First-principles data

DFT-LDA predicts that monoclinic Pt2Pd2Ag intermetallic in C2/m has a density of states within about 0.4 eV of the Fermi level of 1.425 states/eV per atom. HSE06 hybrid DFT predicts that orthorhombic barium iridium boride BaIr2B2 in Fddd has a calculated band gap of 0.00 eV. r2SCAN+SOC gives tetragonal Ta3Au2 intermetallic in I4/mmm a volume of 17.5 Å³ per atom. rVV10 predicts that CaSnCl4 in C2/m (remark: without LO-TO splitting) has a highest zone-center phonon frequency of 240 cm⁻¹.